Simulation summary

Q: What does r2SCAN and HSE06 give for Gd₅Y₁₁O₂₄ (P1) (remark: signs depend on the cell's orientation)?
A: The piezoelectric charge coefficient d31 is 0.0 pC/N, the piezoelectric charge coefficient d32 is 0.0 pC/N, the piezoelectric charge coefficient d33 is 0.0 pC/N, the piezoelectric charge coefficient d34 is -0.1 pC/N, the piezoelectric charge coefficient d35 is 0.0 pC/N and the piezoelectric charge coefficient d36 is 0.0 pC/N.

Task: estimate the DFT-r2SCAN result for CaAsP (C2) (remark: signs depend on the cell's orientation).
Answer: piezoelectric charge coefficient d34 -1.1 pC/N and piezoelectric charge coefficient d36 -4.8 pC/N